At the r2SCAN+rVV10 with HSE06 band edges level, a film of Sb2S3(100) [Pnma] on GaN(110) [F-43m] shows a valence-band edge of Sb2S3 above that of GaN of 0.592 eV and a conduction-band edge of Sb2S3 above that of GaN of -0.627 eV.

According to r2SCAN+rVV10 with HSE06 band edges, a film of YSF(0001) [P6_3/mmc] on WS2(0001) [P6_3/mmc] has a valence-band edge of YSF above that of WS2 of -0.913 eV and a conduction-band edge of YSF above that of WS2 of 1.12 eV.

According to r2SCAN+rVV10 with HSE06 band edges, a film of LaCuO2(01-12) [R-3m] on GeSe(100) [Pnma] has a valence-band edge of LaCuO2 above that of GeSe of -1.32 eV and a conduction-band edge of LaCuO2 above that of GeSe of 1.17 eV.

According to r2SCAN+rVV10 with HSE06 band edges, a film of AlInAs2(112) [P-4m2] [zincblende (110)] on InGaN2(100) [Pmc2_1] [wurtzite (11-20)] has a valence-band edge of AlInAs2 above that of InGaN2 of 0.990 eV and a conduction-band edge of AlInAs2 above that of InGaN2 of 0.793 eV.

According to r2SCAN+rVV10 with HSE06 band edges, F-43m SiGe(110) on P4/nmm ThOS(001) has a valence-band edge of SiGe above that of ThOS of 2.01 eV and a conduction-band edge of SiGe above that of ThOS of 1.17 eV.

At the r2SCAN+rVV10 with HSE06 band edges level, Pnma MoO3(100) on Pbca PdSe2(001) shows a valence-band edge of MoO3 above that of PdSe2 of -2.02 eV.

According to r2SCAN+rVV10 with HSE06 band edges, a film of Cu3TaS4(100) [P-43m] on Cu3NbSe4(100) [P-43m] has a valence-band edge of Cu3TaS4 above that of Cu3NbSe4 of -0.201 eV and a conduction-band edge of Cu3TaS4 above that of Cu3NbSe4 of 0.498 eV.

At the r2SCAN+rVV10 with HSE06 band edges level, a film of CdSe(100) [F-43m] on GaSb(100) [F-43m], coincidence cell 2 shows a valence-band edge of CdSe above that of GaSb of -1.14 eV and a conduction-band edge of CdSe above that of GaSb of -0.362 eV.

At the r2SCAN+rVV10 with HSE06 band edges level, a film of Cu2ZnSiS4(110) [Pmn2_1] on Ca2Sn(101) [Pnma] shows a valence-band edge of Cu2ZnSiS4 above that of Ca2Sn of -1.93 eV and a conduction-band edge of Cu2ZnSiS4 above that of Ca2Sn of 0.395 eV.

According to r2SCAN+rVV10 with HSE06 band edges, P21/c Ba2TiO4(10-1) on Cmcm Ta3N5(001) has a valence-band edge of Ba2TiO4 above that of Ta3N5 of -1.70 eV and a conduction-band edge of Ba2TiO4 above that of Ta3N5 of 1.83 eV.

At the r2SCAN+rVV10 with HSE06 band edges level, a film of AlN(10-10) [P6_3mc] on PbSe(100) [Fm-3m] shows a valence-band edge of AlN above that of PbSe of -2.18 eV and a conduction-band edge of AlN above that of PbSe of 3.15 eV.

According to r2SCAN+rVV10 with HSE06 band edges, Fm-3m KCl(100) on Pmn21 Cu2ZnSiS4(010) has a valence-band edge of KCl above that of Cu2ZnSiS4 of -2.20 eV and a conduction-band edge of KCl above that of Cu2ZnSiS4 of 1.69 eV.

According to r2SCAN+rVV10 with HSE06 band edges, a film of LiI(110) [Fm-3m] on Si2CN4(100) [Aea2] has a valence-band edge of LiI above that of Si2CN4 of 1.18 eV and a conduction-band edge of LiI above that of Si2CN4 of 0.374 eV.

According to r2SCAN+rVV10 with HSE06 band edges, a film of CaPtO3(110) [Cmcm] on HfO2(100) [P4_2/nmc] has a valence-band edge of CaPtO3 above that of HfO2 of 1.46 eV and a conduction-band edge of CaPtO3 above that of HfO2 of -1.74 eV.

According to r2SCAN+rVV10 with HSE06 band edges, a film of CaMoO4(112) [I4_1/a] on AgYTe2(100) [P-42_1m], coincidence cell 2 has a valence-band edge of CaMoO4 above that of AgYTe2 of -3.84 eV and a conduction-band edge of CaMoO4 above that of AgYTe2 of -0.460 eV.

According to r2SCAN+rVV10 with HSE06 band edges, a film of SrO(100) [Fm-3m] on Sr3BiN(100) [Pm-3m] has a valence-band edge of SrO above that of Sr3BiN of -3.27 eV and a conduction-band edge of SrO above that of Sr3BiN of 0.784 eV.

At the r2SCAN+rVV10 with HSE06 band edges level, a film of MgI2(0001) [P-3m1] on Cs2O(0001) [R-3m] shows a valence-band edge of MgI2 above that of Cs2O of -3.52 eV and a conduction-band edge of MgI2 above that of Cs2O of -1.64 eV.

According to r2SCAN+rVV10 with HSE06 band edges, a film of RbTmS2(0001) [R-3m] on MgI2(0001) [P-3m1] (remark: 4f levels left out) has a valence-band edge of RbTmS2 above that of MgI2 of 3.73 eV and a conduction-band edge of RbTmS2 above that of MgI2 of 2.78 eV.

According to r2SCAN+rVV10 with HSE06 band edges, a film of WSe2(0001) [P6_3/mmc] on Ga2O3(0001) [R-3c] has a valence-band edge of WSe2 above that of Ga2O3 of 2.14 eV and a conduction-band edge of WSe2 above that of Ga2O3 of -1.08 eV.

At the r2SCAN+rVV10 with HSE06 band edges level, C2/c Ta2O5(100) on R-3m Ba3V2O8(0001) shows a valence-band edge of Ta2O5 above that of Ba3V2O8 of -0.712 eV and a conduction-band edge of Ta2O5 above that of Ba3V2O8 of -1.37 eV.

According to r2SCAN+rVV10 with HSE06 band edges, a film of CaF2(111) [Fm-3m] on SnO2(100) [P4_2/mnm] has a valence-band edge of CaF2 above that of SnO2 of -1.76 eV and a conduction-band edge of CaF2 above that of SnO2 of 4.88 eV.

At the r2SCAN+rVV10 with HSE06 band edges level, Fm-3m Mg2Sn(111) on Pm-3m CsBr(110) shows a valence-band edge of Mg2Sn above that of CsBr of 4.09 eV and a conduction-band edge of Mg2Sn above that of CsBr of -1.44 eV.

At the r2SCAN+rVV10 with HSE06 band edges level, a film of HgI2(001) [P4_2/nmc] on CsH(100) [Fm-3m] shows a valence-band edge of HgI2 above that of CsH of -0.241 eV and a conduction-band edge of HgI2 above that of CsH of -1.69 eV.

At the r2SCAN+rVV10 with HSE06 band edges level, Pnma MoO3(100) on Pnma La2TiO5(001) shows a valence-band edge of MoO3 above that of La2TiO5 of -2.07 eV and a conduction-band edge of MoO3 above that of La2TiO5 of -3.96 eV.

According to r2SCAN+rVV10 with HSE06 band edges, F-43m TiPtSn(110) on F-43m TiNiSn(110) has a valence-band edge of TiPtSn above that of TiNiSn of 0.254 eV and a conduction-band edge of TiPtSn above that of TiNiSn of 0.864 eV.

At the r2SCAN+rVV10 with HSE06 band edges level, a film of MgB4(001) [Pnma] on BeO(10-10) [P6_3mc] shows a valence-band edge of MgB4 above that of BeO of 4.85 eV and a conduction-band edge of MgB4 above that of BeO of -4.07 eV.

At the r2SCAN+rVV10 with HSE06 band edges level, a film of Sc2O3(100) [Ia-3] on Si2CN4(100) [Aea2] shows a valence-band edge of Sc2O3 above that of Si2CN4 of -0.914 eV and a conduction-band edge of Sc2O3 above that of Si2CN4 of -0.997 eV.

At the r2SCAN+rVV10 with HSE06 band edges level, a film of PbS(100) [Fm-3m] on AlAs(110) [F-43m] shows a valence-band edge of PbS above that of AlAs of -0.0789 eV and a conduction-band edge of PbS above that of AlAs of -1.62 eV.

At the r2SCAN+rVV10 with HSE06 band edges level, Cmcm Ta3N5(110) on P63mc AlN(11-20) shows a valence-band edge of Ta3N5 above that of AlN of 0.472 eV and a conduction-band edge of Ta3N5 above that of AlN of -2.94 eV.

At the r2SCAN+rVV10 with HSE06 band edges level, a film of TeO2(101) [P4_12_12] on PbClF(001) [P4/nmm] shows a valence-band edge of TeO2 above that of PbClF of 0.0700 eV and a conduction-band edge of TeO2 above that of PbClF of -0.0918 eV.

At the r2SCAN+rVV10 with HSE06 band edges level, a film of Ta2O5(111) [C2/c] on Ag2BaSnS4(001) [I222] shows a valence-band edge of Ta2O5 above that of Ag2BaSnS4 of -3.07 eV and a conduction-band edge of Ta2O5 above that of Ag2BaSnS4 of 0.301 eV.

At the r2SCAN+rVV10 with HSE06 band edges level, a film of MgTa2O6(100) [P4_2/mnm] on Ag3PS4(100) [Pmn2_1] shows a valence-band edge of MgTa2O6 above that of Ag3PS4 of -2.34 eV and a conduction-band edge of MgTa2O6 above that of Ag3PS4 of -0.197 eV.